Relaxed structures from a DFT study of Na on Zn's site at the perfect screw dislocation in ZnTe (F-43m)

They can include metastable forms and reference structures, such as a clean host or a free molecule. Learned potentials proposed many of the starting structures, and made any amorphous part.

The host after the guest has left (288 Te and 288 Zn atoms), relaxed in r2SCAN:
576
Lattice="22.9788 -21.1906 2.1604 22.2197 21.1906 -2.162 0 0 17.2967" pbc="T T T"
Zn 32.453 11.052 -1.022
Te 14.895 10.083 -0.879
Zn 14.911 7.435 -0.759
Te 29.931 10.227 -0.798
Zn 17.398 10.96 -0.701
Te 17.395 13.602 -0.701
Zn 27.396 14.602 -0.671
Te 19.934 6.573 -0.567
Te 27.435 6.682 -0.587
Te 22.415 10.138 -0.606
Zn 24.904 11.052 -0.631
Te 24.903 13.699 -0.585
Zn 19.881 14.514 -0.581
Zn 22.418 7.492 -0.531
Zn 19.958 3.927 -0.377
Zn 27.432 4.045 -0.413
Te 19.861 17.158 -0.44
Zn 22.336 18.078 -0.394
Te 24.972 3.105 -0.315
Te 22.245 20.72 -0.108
Zn 25.069 0.47 0.031
Te 15.215 -0.557 0.149
Te 22.618 -0.471 0.051
Te 30.022 -0.413 0.131
Zn 17.659 0.374 0.054
Zn 22.715 -3.113 0.336
Te 6.11 3.155 0.335
Te 27.756 -3.94 0.447
Zn 38.755 3.859 0.51
Zn 15.239 -3.173 0.556
Zn 30.268 -3.084 0.559
Zn 8.559 4.102 0.636
Te 36.282 2.909 0.75
Te 8.598 6.724 0.76
Te 32.827 -7.493 0.858
Zn 12.752 -6.668 0.962
Te 12.748 -4.037 0.966
Zn 33.733 7.493 1.003
Te 11.12 10.146 1.02
Zn 35.348 -6.664 1.146
Te 35.363 -4.04 1.128
Zn 11.131 7.497 1.125
Te 33.719 10.144 1.097
Te 10.229 -7.489 1.248
Zn 13.638 10.982 1.25
Te 31.193 6.733 1.346
Te 13.691 2.945 1.409
Zn 31.139 4.116 1.449
Te 16.166 6.531 1.444
Zn 28.667 11.098 1.389
Zn 37.884 -3.166 1.481
Zn 7.668 -3.081 1.54
Te 18.658 10.085 1.478
Te 26.173 10.193 1.522
Te 28.673 13.743 1.462
Zn 16.139 14.487 1.452
Zn 16.177 3.87 1.634
Te 23.688 6.628 1.643
Zn 18.66 7.437 1.571
Zn 26.17 7.548 1.578
Zn 21.148 10.999 1.552
Te 21.145 13.646 1.579
Zn 23.632 14.559 1.592
Te 5.156 -3.937 1.657
Te 23.608 17.207 1.744
Te 21.24 3.053 1.823
Te 28.696 3.159 1.762
Zn 23.709 3.985 1.826
Te 37.779 -0.643 2.007
Te 7.427 -0.412 1.963
Zn 40.181 0.307 2.034
Zn 2.478 0.469 2.065
Te 18.915 -0.515 2.243
Te 26.318 -0.432 2.231
Zn 13.824 0.315 2.207
Zn 21.369 0.419 2.185
Zn 28.745 0.543 2.222
Zn 24.078 -17.21 2.446
Zn 9.69 0.695 2.441
Te 21.607 -18.141 2.461
Te 23.985 -3.987 2.523
Zn 18.975 -3.156 2.534
Zn 4.84 4.041 2.511
Te 24.062 -14.564 2.63
Zn 26.469 -3.077 2.566
Te 40.05 2.959 2.599
Zn 19.033 -13.759 2.707
Zn 26.546 -13.646 2.692
Te 26.553 -10.999 2.749
Zn 21.524 -10.196 2.72
Te 21.522 -7.546 2.691
Zn 24.011 -6.636 2.677
Te 16.5 -4.068 2.71
Te 16.541 -14.667 2.841
Te 19.033 -11.107 2.796
Te 29.058 -7.447 2.806
Zn 16.51 -6.706 2.822
Te 31.592 -3.909 2.79
Te 9.871 3.256 2.828
Zn 29.048 -10.095 2.88
Zn 14.016 -10.212 3.026
Zn 31.572 -6.571 2.97
Zn 35.02 3.894 2.993
Te 14.01 -7.57 3.088
Te 34.327 -0.448 3.068
Te 34.988 6.561 3.11
Zn 11.508 -3.088 3.159
Zn 34.124 -3.055 3.241
Te 36.615 -7.568 3.34
Te 12.397 6.581 3.344
Zn 32.452 11.056 3.298
Te 11.649 -0.497 3.434
Te 14.896 10.085 3.446
Zn 8.967 -6.575 3.455
Zn 12.444 3.929 3.458
Zn 29.922 7.59 3.534
Te 29.933 10.226 3.526
Te 8.978 -3.918 3.628
Te 32.435 3.243 3.572
Zn 14.912 7.436 3.566
Zn 17.398 10.962 3.623
Te 17.397 13.604 3.624
Te 39.105 -4.074 3.703
Te 27.437 6.681 3.739
Te 22.416 10.139 3.718
Zn 24.906 11.052 3.692
Te 24.904 13.699 3.739
Zn 19.883 14.514 3.744
Zn 27.398 14.6 3.653
Zn 32.215 0.669 3.834
Te 19.935 6.574 3.757
Zn 22.419 7.492 3.793
Zn 41.571 -3.16 3.899
Zn 3.872 -3.072 3.859
Te 17.484 3 3.861
Zn 19.959 3.928 3.948
Zn 27.437 4.043 3.914
Te 19.865 17.158 3.885
Zn 22.339 18.079 3.931
Te 24.976 3.104 4.013
Te 41.507 -0.516 4.177
Te 3.735 -0.427 4.189
Zn 43.959 0.414 4.243
Zn 6.171 0.541 4.181
Te 22.243 20.722 4.214
Te 22.624 -0.471 4.379
Te 29.987 -0.426 4.441
Zn 17.659 0.374 4.38
Zn 25.077 0.47 4.362
Te 15.215 -0.556 4.473
Te 25.356 -18.086 4.58
Zn 20.301 -17.282 4.662
Te 20.239 -4.033 4.708
Zn 22.717 -3.114 4.661
Te 6.11 3.156 4.658
Te 20.3 -14.629 4.845
Zn 22.787 -13.708 4.804
Te 27.753 -3.946 4.77
Zn 38.757 3.831 4.827
Te 27.816 -14.51 4.854
Te 22.79 -11.058 4.877
Zn 25.28 -10.145 4.902
Te 25.281 -7.496 4.854
Zn 20.259 -6.679 4.851
Zn 27.776 -6.599 4.939
Zn 15.239 -3.172 4.88
Zn 30.263 -3.09 4.869
Zn 15.282 -13.765 5.04
Zn 17.772 -10.231 4.975
Te 17.771 -7.585 4.972
Zn 8.559 4.103 4.959
Zn 30.302 -13.605 5.057
Te 30.314 -10.966 5.068
Zn 35.656 0.402 5.14
Te 8.599 6.725 5.084
Te 15.271 -11.114 5.155
Te 32.833 -7.483 5.182
Te 36.189 3.032 5.164
Zn 32.834 -10.136 5.298
Zn 12.752 -6.667 5.284
Te 12.749 -4.036 5.29
Zn 33.733 7.501 5.319
Te 11.121 10.149 5.344
Te 35.369 -4.029 5.43
Zn 11.132 7.499 5.448
Te 33.718 10.151 5.417
Zn 35.359 -6.668 5.464
Te 10.229 -7.486 5.57
Zn 13.638 10.985 5.573
Te 13.692 2.945 5.733
Te 31.198 6.728 5.669
Zn 28.669 11.097 5.714
Zn 31.153 4.108 5.769
Te 16.167 6.532 5.768
Te 18.659 10.085 5.801
Te 26.175 10.192 5.846
Te 28.675 13.743 5.786
Zn 16.137 14.49 5.77
Zn 37.857 -3.155 5.854
Zn 7.668 -3.082 5.863
Zn 18.661 7.436 5.894
Zn 26.172 7.548 5.903
Zn 21.149 10.998 5.876
Te 21.148 13.646 5.903
Zn 23.635 14.559 5.916
Te 5.157 -3.938 5.98
Zn 16.177 3.87 5.958
Te 23.689 6.628 5.967
Te 21.241 3.054 6.147
Te 28.709 3.158 6.091
Te 23.61 17.207 6.067
Zn 23.71 3.985 6.151
Te 37.836 -0.538 6.312
Te 7.427 -0.412 6.285
Zn 40.284 0.403 6.362
Zn 2.477 0.471 6.388
Zn 13.823 0.315 6.531
Zn 21.37 0.42 6.51
Te 18.917 -0.514 6.567
Te 26.335 -0.428 6.563
Zn 28.767 0.547 6.561
Te 21.613 -18.139 6.776
Zn 24.084 -17.207 6.765
Te 23.99 -3.985 6.848
Zn 9.689 0.695 6.763
Zn 4.841 4.041 6.834
Zn 18.976 -3.155 6.858
Zn 26.475 -3.074 6.892
Te 40.081 3.01 6.924
Te 24.065 -14.562 6.952
Zn 19.021 -13.766 7.029
Zn 26.549 -13.644 7.015
Zn 21.521 -10.198 7.043
Te 21.523 -7.547 7.014
Zn 24.012 -6.635 7.001
Te 16.501 -4.066 7.033
Te 19.03 -11.111 7.119
Te 26.555 -10.997 7.072
Te 29.06 -7.445 7.13
Zn 16.511 -6.704 7.145
Te 31.589 -3.908 7.114
Te 16.524 -14.682 7.165
Zn 29.05 -10.094 7.205
Te 9.87 3.256 7.151
Zn 14.016 -10.207 7.348
Zn 31.575 -6.574 7.298
Te 14.011 -7.565 7.411
Te 34.333 -0.481 7.449
Zn 35.034 4.028 7.384
Zn 11.508 -3.088 7.483
Te 34.985 6.654 7.464
Zn 34.134 -3.133 7.553
Zn 32.453 11.056 7.624
Te 36.613 -7.561 7.665
Te 12.397 6.582 7.667
Zn 8.967 -6.575 7.778
Te 11.649 -0.496 7.758
Zn 12.444 3.93 7.781
Te 14.896 10.086 7.768
Te 32.462 3.309 7.924
Zn 14.911 7.437 7.889
Zn 29.926 7.585 7.861
Te 29.935 10.223 7.851
Zn 17.398 10.963 7.943
Te 17.396 13.607 7.942
Te 39.105 -4.062 8.033
Te 8.978 -3.917 7.952
Te 22.418 10.138 8.042
Zn 24.907 11.051 8.016
Zn 27.399 14.601 7.976
Te 19.935 6.573 8.08
Te 27.439 6.681 8.063
Zn 22.42 7.491 8.117
Te 24.905 13.699 8.062
Zn 19.884 14.515 8.066
Zn 41.581 -3.153 8.217
Zn 3.874 -3.072 8.183
Zn 32.276 0.764 8.239
Te 17.484 2.999 8.185
Zn 27.442 4.044 8.241
Te 19.864 17.16 8.207
Te 24.98 3.105 8.337
Zn 19.959 3.927 8.272
Zn 22.341 18.08 8.254
Te 41.512 -0.511 8.512
Te 3.736 -0.427 8.511
Zn 6.171 0.541 8.503
Te 22.248 20.723 8.538
Zn 36.592 0.326 8.614
Zn 43.968 0.42 8.569
Te 22.628 -0.468 8.703
Zn 17.659 0.374 8.703
Zn 25.081 0.472 8.688
Te 15.215 -0.556 8.797
Te 30.055 -0.405 8.767
Te 25.356 -18.085 8.903
Zn 20.34 -17.257 8.975
Te 20.242 -4.029 9.032
Zn 22.72 -3.111 8.985
Te 6.11 3.156 8.982
Zn 22.797 -13.696 9.125
Te 27.767 -3.932 9.094
Te 20.31 -14.611 9.165
Te 27.816 -14.511 9.178
Te 22.795 -11.049 9.2
Zn 25.286 -10.138 9.225
Te 25.287 -7.488 9.177
Zn 20.263 -6.674 9.174
Zn 15.239 -3.172 9.204
Zn 30.283 -3.085 9.212
Zn 38.774 3.885 9.157
Zn 17.78 -10.22 9.298
Te 17.775 -7.577 9.295
Zn 27.783 -6.588 9.263
Zn 8.559 4.101 9.283
Zn 15.296 -13.741 9.368
Zn 30.303 -13.606 9.381
Te 30.314 -10.967 9.392
Te 36.294 2.956 9.387
Te 8.598 6.724 9.408
Te 15.279 -11.094 9.479
Te 32.832 -7.486 9.509
Zn 32.833 -10.138 9.623
Zn 12.752 -6.666 9.609
Te 12.749 -4.035 9.614
Zn 33.721 7.534 9.677
Te 11.119 10.146 9.668
Zn 35.355 -6.663 9.792
Te 35.351 -4.027 9.78
Zn 11.131 7.496 9.773
Te 33.715 10.174 9.756
Te 10.229 -7.485 9.894
Zn 13.637 10.982 9.897
Te 31.194 6.736 10.007
Zn 28.669 11.097 10.038
Te 13.69 2.945 10.056
Zn 31.149 4.115 10.133
Te 16.166 6.531 10.091
Te 18.659 10.083 10.12
Te 28.674 13.743 10.11
Zn 16.137 14.474 10.096
Zn 37.853 -3.179 10.192
Zn 7.67 -3.082 10.187
Zn 18.66 7.434 10.216
Zn 26.172 7.548 10.227
Te 26.175 10.193 10.17
Zn 21.149 10.997 10.198
Te 21.148 13.645 10.224
Zn 23.635 14.558 10.238
Te 5.158 -3.938 10.303
Zn 16.176 3.87 10.281
Te 23.689 6.629 10.291
Te 28.707 3.158 10.419
Te 23.613 17.207 10.389
Te 21.241 3.055 10.471
Zn 23.711 3.986 10.475
Te 7.427 -0.413 10.608
Te 37.854 -0.573 10.694
Zn 40.288 0.375 10.72
Zn 2.481 0.471 10.711
Zn 21.371 0.421 10.833
Te 18.917 -0.513 10.89
Te 26.348 -0.426 10.882
Zn 13.822 0.315 10.855
Zn 28.786 0.543 10.881
Te 21.618 -18.135 11.101
Zn 24.089 -17.206 11.09
Zn 9.689 0.695 11.087
Te 23.993 -3.981 11.17
Zn 18.977 -3.154 11.182
Zn 26.477 -3.072 11.216
Te 40.088 3 11.241
Zn 4.841 4.041 11.159
Te 24.066 -14.561 11.275
Zn 26.55 -13.644 11.339
Te 21.527 -7.54 11.338
Zn 24.016 -6.631 11.325
Zn 19.044 -13.747 11.356
Te 19.039 -11.097 11.444
Te 26.553 -10.998 11.396
Zn 21.53 -10.189 11.368
Te 16.502 -4.064 11.358
Te 31.583 -3.919 11.448
Te 16.549 -14.647 11.49
Zn 29.048 -10.096 11.529
Te 29.055 -7.449 11.455
Zn 16.513 -6.701 11.47
Te 9.869 3.255 11.476
Zn 31.569 -6.579 11.626
Zn 14.019 -10.202 11.676
Te 14.012 -7.561 11.737
Te 34.257 -0.494 11.663
Zn 35.051 3.931 11.663
Zn 11.508 -3.088 11.808
Te 34.997 6.585 11.761
Zn 34.112 -3.088 11.921
Te 36.61 -7.566 11.99
Te 12.395 6.58 11.992
Zn 32.449 11.065 11.96
Zn 8.967 -6.575 12.104
Te 11.648 -0.496 12.082
Zn 12.443 3.928 12.106
Te 14.894 10.083 12.093
Zn 14.91 7.434 12.213
Zn 29.919 7.593 12.192
Te 29.931 10.229 12.179
Te 8.978 -3.917 12.276
Te 32.47 3.258 12.252
Zn 17.4 10.95 12.266
Zn 24.905 11.052 12.34
Te 17.402 13.59 12.262
Zn 27.397 14.601 12.3
Te 39.109 -4.082 12.36
Te 19.933 6.575 12.404
Te 27.436 6.681 12.389
Zn 22.418 7.492 12.44
Te 22.415 10.139 12.366
Te 24.904 13.7 12.387
Zn 19.885 14.509 12.389
Zn 41.581 -3.158 12.544
Zn 3.875 -3.072 12.506
Te 17.483 3 12.508
Te 19.871 17.152 12.528
Zn 32.286 0.698 12.634
Zn 19.957 3.928 12.594
Zn 27.439 4.043 12.568
Zn 22.344 18.077 12.577
Te 24.978 3.105 12.661
Te 3.737 -0.427 12.835
Zn 6.172 0.541 12.828
Te 41.534 -0.518 12.851
Zn 36.414 0.32 12.921
Zn 43.982 0.42 12.899
Te 22.255 20.719 12.867
Te 22.63 -0.468 13.024
Zn 17.657 0.375 13.026
Zn 25.085 0.47 13.006
Te 15.214 -0.556 13.121
Te 30.026 -0.414 13.106
Te 25.357 -18.085 13.228
Zn 20.341 -17.26 13.304
Zn 22.72 -3.111 13.308
Te 6.108 3.155 13.308
Te 20.242 -4.029 13.356
Te 27.757 -3.939 13.42
Te 20.315 -14.613 13.492
Te 27.816 -14.511 13.502
Zn 22.8 -13.698 13.451
Te 22.796 -11.05 13.525
Te 25.284 -7.491 13.502
Zn 20.262 -6.675 13.498
Zn 15.239 -3.171 13.529
Zn 30.269 -3.085 13.536
Zn 38.778 3.865 13.472
Zn 17.778 -10.224 13.624
Zn 25.285 -10.14 13.55
Te 17.774 -7.579 13.62
Zn 27.778 -6.592 13.588
Zn 8.558 4.1 13.608
Zn 15.292 -13.75 13.693
Zn 30.302 -13.608 13.706
Te 30.312 -10.97 13.716
Te 36.289 2.946 13.714
Te 8.597 6.722 13.733
Te 15.276 -11.102 13.804
Te 32.829 -7.491 13.834
Zn 32.831 -10.141 13.948
Zn 12.753 -6.665 13.935
Te 12.749 -4.034 13.939
Zn 33.734 7.496 13.979
Te 11.118 10.143 13.993
Zn 35.354 -6.67 14.119
Te 35.35 -4.039 14.109
Zn 11.13 7.494 14.097
Te 33.719 10.146 14.071
Te 10.228 -7.479 14.224
Zn 13.635 10.979 14.223
Te 31.197 6.729 14.324
Te 13.691 2.945 14.381
Zn 31.157 4.108 14.439
Te 16.166 6.531 14.416
Zn 28.665 11.101 14.363
Te 28.672 13.746 14.435
Zn 16.14 14.457 14.411
Zn 37.848 -3.185 14.511
Zn 7.669 -3.082 14.512
Zn 18.66 7.435 14.543
Te 18.658 10.084 14.45
Te 26.172 10.194 14.494
Zn 21.147 10.997 14.524
Te 5.157 -3.937 14.628
Zn 16.176 3.869 14.606
Te 23.686 6.629 14.615
Zn 26.168 7.549 14.551
Te 21.146 13.645 14.552
Zn 23.633 14.558 14.564
Te 28.708 3.158 14.741
Te 23.61 17.206 14.717
Te 21.238 3.054 14.793
Zn 23.706 3.985 14.797
Te 37.821 -0.577 14.942
Te 7.427 -0.412 14.934
Zn 40.26 0.366 15.034
Zn 2.485 0.471 15.038
Te 18.915 -0.514 15.213
Te 26.334 -0.428 15.209
Zn 13.823 0.315 15.18
Zn 21.368 0.42 15.153
Zn 28.767 0.543 15.209
Te 21.619 -18.136 15.429
Zn 24.089 -17.206 15.417
Zn 9.689 0.695 15.412
Te 23.988 -3.984 15.496
Zn 18.975 -3.155 15.505
Zn 26.472 -3.074 15.541
Zn 4.839 4.04 15.485
Te 24.067 -14.562 15.602
Zn 24.013 -6.633 15.65
Te 40.075 2.992 15.571
Zn 19.039 -13.753 15.68
Zn 26.55 -13.645 15.664
Te 26.552 -11 15.721
Zn 21.527 -10.192 15.692
Te 21.525 -7.543 15.663
Te 16.5 -4.067 15.682
Te 16.546 -14.661 15.812
Te 19.036 -11.102 15.768
Te 29.052 -7.451 15.779
Zn 16.511 -6.704 15.794
Te 31.577 -3.921 15.768
Te 9.87 3.255 15.8
Zn 29.047 -10.098 15.853
Zn 31.565 -6.579 15.948
Zn 14.016 -10.208 16
Te 34.263 -0.502 16.028
Zn 35.053 3.92 16.002
Te 14.011 -7.566 16.061
Zn 11.508 -3.087 16.133
Te 34.997 6.576 16.085
Zn 34.109 -3.098 16.245
Te 36.609 -7.572 16.317
Te 12.396 6.58 16.316
Zn 8.966 -6.572 16.432
Te 11.649 -0.496 16.408
Zn 12.444 3.928 16.43
Zn 29.919 7.592 16.507
Te 8.977 -3.915 16.603
Te 32.463 3.261 16.57
Te 39.124 -4.107 16.655
Zn 3.873 -3.073 16.832
Te 17.483 2.999 16.833
Zn 41.583 -3.16 16.86
Zn 32.281 0.704 16.949
Te 41.52 -0.526 17.161
Te 3.738 -0.428 17.162
Zn 36.482 0.236 17.248
Zn 43.965 0.415 17.217
Zn 6.173 0.541 17.154
Te 25.354 -18.086 17.556
Zn 20.329 -17.269 17.631
Te 20.238 -4.032 17.68
Te 20.31 -14.619 17.817
Te 27.814 -14.512 17.828
Zn 22.795 -13.701 17.776
Te 22.793 -11.053 17.85
Te 25.283 -7.493 17.827
Zn 20.26 -6.678 17.823
Zn 17.775 -10.228 17.948
Zn 25.283 -10.142 17.875
Te 17.772 -7.583 17.945
Zn 27.777 -6.593 17.912
Zn 15.291 -13.759 18.015
Zn 30.301 -13.609 18.031
Te 30.311 -10.971 18.04
Te 15.275 -11.108 18.127
Zn 32.83 -10.142 18.272
